{"formula": "Mg₃MnO₄", "sg": "I4/mmm", "xc": "GGA-PBEsol", "remark": "not the ground state", "density of electronic states g(E) within roughly 0.2 eV on either side of the Fermi level [states/eV per atom]": 0.081, "DOS spin polarization near EF [%]": -41.98, "Hill-averaged shear modulus GH [GPa]": 99.70, "Young's modulus E in the Hill approximation [GPa]": 244.7, "elastic modulus C11 [GPa]": 250.3, "elastic modulus C12 [GPa]": 84.78}
{"formula": "Ti₂Si", "sg": "P31m", "xc": "r2SCAN meta-GGA", "density of electronic states g(E) within roughly 0.4 eV on either side of the Fermi level [states/eV per atom]": 0.633}
{"formula": "YNb2O6", "sg": "C2/m", "case": "(010) surface, 5.7 Å film", "xc": "HISS", "workfunction [eV]": 3.18}
{"formula": "Ti12Zn3Sn", "sg": "Im-3m", "xc": "GGA-PBEsol", "density of electronic states g(E) within roughly 0.4 eV on either side of the Fermi level [states/eV per atom]": 1.150, "energy relative to the composition-weighted average of Ti₃Sn and Ti₃Zn in their Pm3̄m forms [meV atom⁻¹]": -6.163}
{"formula": "Zr₂AsN", "case": "(110)-oriented film, slab thickness ca. 8 Å, Miller indices {100} in the underlying cubic lattice, P substitution at the outermost As positions", "xc": "AM05", "remark": "doubtful", "density of electronic states g(E) within roughly 0.2 eV on either side of the Fermi level [states/eV per atom]": 0.464}
{"formula": "ZrAuZn₄", "sg": "P6/mmm", "case": "neutral point defect Vac_Zr, supercell size: 36 atoms", "xc": "r2SCAN meta-GGA", "avg. 1NN radial relaxation around the defect (+ outward, − inward) [Å]": -0.078, "largest displacement of a host atom [Å]": 0.089}
{"formula": "Ni₃AgAl₄(110)", "sg": "P4/mmm", "case": "10.2 Å thick film", "xc": "r2SCAN meta-GGA", "workfunction [eV]": 4.69}
{"formula": "ScGa₂CrO₆", "sg": "R3", "xc": "GGA-PBEsol", "E_f [eV per atom]": -2.32}